| Crystal | Symmetry | Case | Method | Remark | Result |
|---|---|---|---|---|---|
| Si dangling bond (backed by three O) with added Cl near the interface of SiO2 on Si0.5Ge0.5(001) strained to Si | - | distance from interface 2 into the amorphous SiO₂: 3.2 Å | r²SCAN | one site in one model; the site was built around H, so may be tight; a lower structure may be missing; not checked against measurements | passivation energy referenced to molecular Cl₂ (negative = exothermic, EF at mid-gap of Si₀.₅Ge₀.₅) -3.71 eV; passivation energy ΔE_pass with HCl as precursor and 1/2 H₂ as by-product (negative = exothermic), EF at midgap of Si₀.₅Ge₀.₅ -2.74 eV |
| rock-salt lead(II) selenide | Fm3̄m | Ta_Pb defect | HSE06 + a hydrogenic model with r²SCAN's band mass | spin-orbit coupling matters here, and is left out; less sure for a partly filled d or f shell; this method missed its lab check | (3+/2+) triple donor level above the valence band 0.72 eV; (3+/2+) triple donor level below the conduction band 0.00 eV; (2+/+) double donor level above the valence band 0.72 eV; (2+/+) double donor level below the conduction band 0.00 eV; (+/0) donor level above the valence band 0.72 eV; (+/0) donor level below the conduction band 0.00 eV |
| CH₃ adsorbed on the CO-precovered Si-terminated CoSi₂(111) surface (3.6 CO/nm²) | - | cell cross-section 1.12 nm^2 | rev-vdW-DF2 | - | adsorbate net charge from Bader charge analysis -0.60 e; adsorption-induced work function shift Δφ -0.08 eV; highest harmonic vibrational frequency of the adsorbate 3027 cm-1 |
| Ca-Zr co-doped wurtzite GaN with 16.7% Ca and 16.7% Zr on the cation sites | - | (0001) layer biaxially strained by +2%, one Ga₃₂Ca₈Zr₈N₄₈ quasirandom cell, no configurational averaging | r²SCAN+rVV10 | - | mean Ga charge state from Bader partitioning, positive for electron loss 1.62 e; mean Ca charge state from Bader partitioning, positive for electron loss 1.46 e; mean Zr charge state from Bader partitioning, positive for electron loss 2.28 e; mean N charge state from Bader partitioning, positive for electron loss -1.70 e |
| c-boron nitride | - | Mg_B-C_B pair, charge state -2 | r²SCAN | such values missed their lab check | N 1s binding energy shift relative to defect-free bulk in the initial-state approximation (single atom 0.9 Å from the defect centre) -1.87 eV; N 1s binding energy shift relative to defect-free bulk in the initial-state approximation (single atom 1.9 Å from the defect centre) -0.22 eV; N 1s binding energy shift relative to defect-free bulk in the initial-state approximation (single atom 2.2 Å from the defect centre) -2.59 eV; N 1s binding energy shift from the defect-free crystal in the initial-state approximation, for one atom 2.4 Å from the defect centre (lower value of 2 site types at this distance) -3.37 eV; initial-state N 1s core-level shift (CLS, binding-energy scale) from pristine bulk for one atom in the shell 2.4 Å from the defect center, higher in value of the shell's 2 site classes -1.01 eV; N 1s binding energy shift relative to defect-free bulk in the initial-state approximation (single atom 2.6 Å from the defect centre) -2.88 eV |
| O vacancy near the interface of SiO₂ on the (0001) and (000-1) faces of 4H-SiC | - | 3.1 Å into the amorphous SiO2 from interface 1, the Si face, (0001), of 4H-SiC against SiO2, total charge 0, reaction: Si-Si + NH3 → Si-NH2 + H-Si | r²SCAN+rVV10 | one path at one site in one model; the bonds that change differ from those named; an end point may not be fully relaxed; the products have a lower arrangement; not checked against measurements | backward barrier 1.98 eV |
| bare anatase-phase TiO₂ (101) substrate | - | C atom (bonded to 2 C and N) of intact adsorbed aniline, adsorption density 0.86 nm⁻² | PBEsol ΔSCF on r²SCAN+rVV10 geometries | - | C 1s core-level binding energy (CLBE, from the surface's pre-adsorption vacuum level, aligned to one measured peak) 291.29 eV |
| gas-phase reaction SiH₂I₂ + CH₃CH(CH₃)OH → SiHI₂OCH(CH₃)₂ + H₂ | - | - | transition-state theory with Eckart tunneling on PBE0-D3(BJ)//ωB97X-D3(BJ) | the same calculation in ωB97M-V missed its lab check on rates | base-10 logarithm of the limiting high-pressure rate constant k∞ in cm³ molecule⁻¹ s⁻¹ at 100 °C -28.8; base-10 logarithm of the limiting high-pressure rate constant k∞ in cm³ molecule⁻¹ s⁻¹ at 200 °C -26.2; base-10 logarithm of the limiting high-pressure rate constant k∞ in cm³ molecule⁻¹ s⁻¹ at 300 °C -24.4; base-10 logarithm of the limiting high-pressure rate constant k∞ in cm³ molecule⁻¹ s⁻¹ at 400 °C -23.1 |
| zinc-blende silicon carbide | - | Ga_Si defect, 3C polytype, charge 0, spin 1/2, about C3v symmetry, nucleus: C with 4 Si at 1.89 to 1.90 Å, 2.97 Å from the atom with the most spin, mean of 3 alike | HSE | - | ¹³C hyperfine tensor eigenvalue with the smallest absolute value 1.32 MHz; principal ¹³C hyperfine coupling constant of intermediate magnitude 1.50 MHz; A(¹³C) principal value (largest in magnitude) 19.7 MHz; core spin-polarisation contribution to the ¹³C Fermi contact term -6.87 MHz |
| ruthenium aluminide | Pm3̄m | vacancy-assisted Au migration, from substitutional Au on the Al sublattice plus an Al vacancy, the most stable pair having Au on an Ru site | r²SCAN | a structure wasn't relaxed in its final electronic state | QTAIM charge of Au in the ground-state configuration -1.47 e; Au magnetic moment in the lowest-energy configuration 0.02 Bohr magnetons; defect-induced volume change upon relaxation, lowest-energy state 0.2 Å3; minimum Au-Al distance in the ground state 2.63 Å; minimum Au-Ru distance in the ground state 2.74 Å |
| ceria (cerium(IV) oxide) | - | V_O defect, total spin moment of 1 μB in the +1 charge state and 2 μB in the 0 charge state | r²SCAN | - | mass-weighted atomic displacement between the relaxed +1 and 0 charge states 0.17 amu^½ Å; maximum atomic displacement between charge states +1 and 0 0.01 Å |
| film of HfO₂ on SiO₂-covered Si(001) | - | O atom (bonded to 1 Si at 1.56 Å and 1 Hf at 2.01 Å with an angle of 126°; 5.9 Å from the defect's centre; 0.1 Å into the amorphous HfO2 from the SiO2/HfO2 interface nearest the channel's upper face) at an O vacancy (charge 0; 0.9 Å into the amorphous SiO2 from the SiO2/HfO2 interface nearest the channel's upper face) in a stack | HSE06 ΔSCF | atoms' shifts narrowly missed their lab check; one small model of the interface; includes a wider rearrangement of the stack; its carriers may lie in a trap of the stack's own; atoms move off their sites; a lower structure may be missing | XPS binding-energy shift of O 1s from the same atom's defect-free value 0.04 eV |
| ditungsten nitride | I4₁/amd | - | RPBE on rescaled r²SCAN geometries | not checked against measurements | bulk ballistic conductance per unit area along [100] at 300 K 0.883 ×10¹⁵ S/m² |
| Ge-substituted GaP (F-43m, Ga-site dopant fraction 6.25%, dopant concentration 1.5×10²¹ cm⁻³) | - | neutral dopants in a periodic supercell, undoped r2SCAN lattice parameters, without SOC | TASK on r²SCAN geometries | not checked against measurements; its carriers are neither clearly free nor bound | total magnetization per dopant atom 0.62 Bohr magnetons; magnetic moment of the germanium atom 0.12 Bohr magnetons; magnetic moment on the atoms neighboring Ge 0.18 Bohr magnetons |
| gas-phase protolysis Ir(CH2CHCHCH2)Cp + HI → Ir(CH2CHCHCH2)I + CpH | - | - | ωB97X-D3(BJ) | - | entropy change from separated reactants to the transition state on the singlet potential energy surface at 298 K and 1 bar -140.5 J/(mol K); change in zero-point energy on going from the free reactants to the singlet transition state 10.2 kJ mol⁻¹ |
| amorphous InGaZnO₄ surface with 6.9 OH groups per nm² | - | band of the skeletal bend at SiH2 bonded to N and O (mixed with the skeletal bend at N bonded to two C and Si; N-Si stretch of SiH2 bonded to N and O; one mode per cell) at the reacting site before the step O-H* + O-SiH2(NEt2)* → (O)2SiH2* + HNEt2 (earlier: SiH2(NEt2)2 binds at O-H and loses NEt2 as HNEt2), supercell cross-section 1.2 nm² | r²SCAN+rVV10 | such values missed their lab check in r2SCAN+rVV10; one small patch, and a learned potential made the glass | harmonic frequency 415 cm-1; harmonic wavenumber with deuterium substituted for hydrogen 370 cm-1 |